{"formula": "TiCu3", "sg": "Pm-3m, cubic", "case": "on the lattice of TiPd3", "xc": "HSE", "theoretical bandgap [eV]": 0.0}
{"formula": "Hf3Ru2Ni", "sg": "I4/mmm, tetragonal", "case": "I4/mmm order with 56% unlike pairs", "xc": "HSE", "theoretical bandgap [eV]": 0.0}
{"formula": "Cs3PO2S2", "sg": "Imm2, orthorhombic", "xc": "HSE", "theoretical bandgap [eV]": 4.2}
{"formula": "Ca4MgTe5", "sg": "R-3m, rhombohedral", "case": "at 6 GPa", "xc": "HSE", "theoretical bandgap [eV]": 2.0}
{"formula": "α-WCl6", "case": "at 6 GPa", "xc": "r²SCAN+rVV10", "theoretical bandgap [eV]": 1.4}
{"formula": "IrB", "sg": "Cmcm", "case": "-1.5% biaxial strain in the (010) plane", "xc": "GGA-PBEsol", "theoretical bandgap [eV]": 0.0}
{"formula": "CoSc2O", "sg": "R-3m, rhombohedral", "case": "-3% uniaxial strain along [0001], other dimensions held", "xc": "GGA-PBEsol", "theoretical bandgap [eV]": 0.0}
{"formula": "ordered Hf0.75Ti0.25S2", "case": "two-dimensional (2D) nanosheet", "xc": "HISS", "theoretical bandgap [eV]": 2.0}
{"formula": "δ-WN", "sg": "P-6m2, hexagonal", "case": "+6.75% shear strain between [0001] and [1-100]", "xc": "r²SCAN", "theoretical bandgap [eV]": 0.0}
{"formula": "α-B", "case": "+0.8% uniaxial strain along [11-20]", "xc": "LDA", "theoretical bandgap [eV]": 1.5, "experiment": "unstrained B (phase not stated): band gap = 1.5 eV (0 K)"}
{"formula": "LiZrNO", "sg": "Pmmn, orthorhombic", "xc": "HSE", "theoretical bandgap [eV]": 2.9}
{"formula": "Ba3HfSnO7", "sg": "I4mm, tetragonal", "xc": "evGW0@r²SCAN", "theoretical bandgap [eV]": 4.9}